formula  symmetry  case  functional  remark  result
Ag-for-W substitution in a freestanding 2H-phase WSe₂ monolayer  -  -  rev-vdW-DF2  not checked against measurements  formation energy of the uncharged defect relative to face-centred cubic silver and body-centred cubic tungsten 5.26 eV
oxidative attack of Br₂ on the Ge–S bond of the GeH₂(OH)–SGeH₃ cluster model of GeS₂ in water  -  with 3 extra water molecules treated explicitly, 1 mol L⁻¹ etchant, oxidation via a multistep mechanism  ωB97M-V/SMD//B3LYP-D4  this method missed its lab check  Gibbs free energy of association of the separated reactants into the reactant complex at 25 °C 30.6 kJ mol⁻¹; Gibbs free energy of the first intermediate (bond intact) relative to the separated reactants at 25 °C 25.1 kJ mol⁻¹; Gibbs energy of the 2nd intermediate with respect to the infinitely separated reactants at 25 °C (bond ruptured, new group attached to the centre) -22.4 kJ mol⁻¹; Gibbs free energy of intermediate 3 (bond cleaved, new group on the central atom) relative to the separated reactants at 25 °C -16.7 kJ mol⁻¹; free energy of the product complex with respect to the isolated reactants at 25 °C -32.7 kJ mol⁻¹
bixbyite In₂O₃  -  Li-for-In substitution (Li_In), charge -1, spin 1/2, on the In site with 6 O at a mean 2.19 Å, about C1 symmetry, nucleus: O with 3 In at 2.17 to 2.28 Å, with the most spin  hybrid DFT (HSE06)  this charge is never the stable one  ¹⁷O isotropic hyperfine coupling constant -49.1 MHz; anisotropic ¹⁷O hyperfine coupling constant b (A∥ = a + 2b) -127 MHz; ¹⁷O quadrupole coupling constant -13.3 MHz; asymmetry parameter η 0.07; local spin population from Voronoi analysis 0.861 electrons; atomic s spin population ρs (PAW sphere) 0.012 electrons
CoSi2  Fm-3m  free-standing 0.44 nm thick (100) film, 3 atomic layers, both faces Si-terminated, 300 K, current along [001]  RPBE on rescaled r2SCAN geometries  not checked against measurements  ballistic-limit G/W (chemical potential shift Δμ = -0.2 eV) 7.42 G₀/nm; ballistic-limit G/W (chemical potential shift Δμ = -0.1 eV) 7.61 G₀/nm; ballistic-limit G/W (chemical potential shift Δμ = +0.1 eV) 7.81 G₀/nm; ballistic-limit G/W (chemical potential shift Δμ = +0.2 eV) 7.98 G₀/nm
free pair of neutral krypton and tin atoms  -  lowest electronic state found, relative to the separated-atom limit  scalar-relativistic Hartree-Fock  not checked against measurements  interatomic potential energy U(r) at r = 0.3 Å 10677.7 eV; interatomic potential energy U(r) at r = 0.35 Å 7285.3 eV; interatomic potential energy U(r) at r = 0.4 Å 5130.4 eV; interatomic potential energy U(r) at r = 0.45 Å 3616.7 eV; interatomic potential energy U(r) at r = 0.5 Å 2632.7 eV; interatomic potential energy U(r) at r = 0.6 Å 1508.9 eV
bare Ru(0001)  -  band of the wag of CH2 bonded to C and S (mixed with the rock of CH3 bonded to C; one mode per cell) at the reacting site after the step EtSH → SEt* + H* (EtSH dissociates at a bond to H), 1.0 nm² cell  DFT (PBEsol)  not checked against measurements; the product may have lower forms  infrared intensity per cell for polarization perpendicular to the surface 8.2 km/mol
free pair of neutral potassium and lutetium atoms  -  lowest electronic state found, relative to the separated-atom limit  scalar-relativistic MP2  not checked against measurements  interatomic potential energy U(r) at r = 1.6 Å 15.71 eV; interatomic potential energy U(r) at r = 1.8 Å 8.288 eV; interatomic potential energy U(r) at r = 2 Å 5.052 eV; interatomic potential energy U(r) at r = 2.2 Å 3.104 eV; interatomic potential energy U(r) at r = 2.4 Å 2.006 eV; interatomic potential energy U(r) at r = 2.6 Å 1.354 eV
C2H2 adsorbed on bare Ge(100), with buckled dimers (p(2×2))  -  coverage 0.78 per nm², intact  r2SCAN+rVV10  some Bader basins are ill defined  net Bader charge of the adsorbate -0.68 e
CH₄ adsorbed on a bare GaN(10-10) slab  -  undissociated, 1.01 molecules/nm²  r2SCAN+rVV10  not checked against measurements  E_ads (negative for stable adsorption) -0.28 eV
the aqueous cleavage of the In-O bond of InF2(H2O)-OIn(OH)2(H2O) (a cluster model of In2O3) by HCl  -  3 further explicit waters, etchant at 1 mol/L, its parts already together, a path on which the metal first binds the new group  LC-ωPBE-D3(BJ)/SMD//B3LYP-D4  this method missed its lab check; the metal has fewer neighbors than in many solids, so may react far more easily than its film; the metal may hold too few waters; ωB97M-V's barriers on metals are below measured ones; forms with a further bridge, which can be much lower, were left out  free energy of activation ΔG_act (25 °C, max. rise from reactants or any prior minimum) 49.8 kJ mol⁻¹; per-bond log10 TST rate (rate in s⁻¹) for 1 M preassociated etchant at T = 25 °C 4.1
Ir(CH₂CCH₂) on Ir(111)  -  -  RPBE//rev-vdW-DF2  the same calculation in rev-vdW-DF2 missed its lab check  E_form (ref. Ir(s), CH₄(g), H₂(g)) 4.73 eV
the gas-phase dissociative ionization e⁻ + ZrCl4(OH2) → ZrCl4⁺ + H2O + 2 e⁻  -  -  B2GP-PLYP-D3(BJ)//ωB97X-D3(BJ)  not checked against measurements  reaction threshold energy from thermochemistry at 0 K 11.92 eV
ionizing electron–molecule collision e + Rh(NH₂) → NH₂ + Rh⁺ + 2e in the gas phase  -  -  B2GP-PLYP-D3(BJ)//ωB97X-D3(BJ)  not checked against measurements; an atom's spin-orbit lowering may be too small  reaction threshold energy from thermochemistry at 0 K 9.89 eV
gaseous dichlorobis(cyclopentadienyl)hafnium (HfCp2Cl2)  -  Hf atom (bonded to 2 Cl and 10 C), free molecule  PBEsol ΔSCF on r2SCAN+rVV10 geometries  its lab check passed, but lacked some of these elements; its calibration, in a metal, may not carry over; less sure for a transition metal in a compound  EB(Hf 4f7/2) (E_vac = 0, calibrated to one experimental line) 21.95 eV
O-deficient monoclinic Hf₀.₇₅Zr₀.₂₅O₂ (P21/c) with 3.12% of O sites vacant and uncompensated  -  no applied stress, one SQS realization with cell contents Hf₂₄Zr₈O₆₂  DFT (r2SCAN)  not checked against measurements  mean static dielectric constant at fixed strain 18.4; mean electronic dielectric constant 5.00; lowest eigenvalue of the clamped static dielectric tensor 15.2; intermediate principal value of the clamped static dielectric tensor 19.0; largest principal static dielectric constant at fixed strain 21.0
amorphous Si3N4 with 4.3 F and 4.3 NH per nm²  -  surface N atom (bonded to H and 2 Si; donating an H bond to O; 2.5 Å below the adsorbate-free surface's top heavy atom) beside reacted H2O (split into OH (on Si) and H (on N)), adsorbate coverage of 0.86 per nm²  PBEsol ΔSCF on r2SCAN+rVV10 geometries  its lab check passed, but had no case like this; one small patch, and a learned potential made the glass; the surface is metastable, as it has a lower form; other products may be lower  N 1s binding energy (referenced to the vacuum level of the adsorbate-free surface, calibrated to one measured line) 402.97 eV; N 1s chemical shift referenced to the substrate's own N 1s line 0.03 eV